First-principles data

DFT (PBE) predicts that In4SiGe3O14 [R-3m] (uniaxial strain ∥ [1-100]: -3%, transverse dimensions constant) has an average distance from each atom to its closest neighbor of 1.914 Å, a shortest center-to-vertex distance in the Ge coordination polyhedron of 1.872 Å and a maximum first-shell Ge–neighbour separation r_max of 1.920 Å.
DFT (PBE) gives K4BePAs [R3m] (shear strain of +3.38% between the [1-100] and [0001] directions) an average distance from each atom to its closest neighbor of 2.776 Å, a shortest center-to-vertex distance in the Be coordination polyhedron of 1.990 Å and a maximum first-shell Be–neighbour separation r_max of 2.097 Å.
DFT (PBEsol) predicts that NbP [I41md] (+1% biaxial strain in (001), no Poisson relaxation) has an average distance from each atom to its closest neighbor of 2.532 Å, a shortest center-to-vertex distance in the P coordination polyhedron of 2.532 Å and a maximum first-shell P–neighbour separation r_max of 2.544 Å.
DFT (PBE) predicts that In2GaPSb2 [P3m1] (at the lattice parameters of In2GaAsSb2) has an average distance from each atom to its closest neighbor of 2.680 Å and a mean distance between the phosphorus site and the 4 closest atoms of 2.681 Å.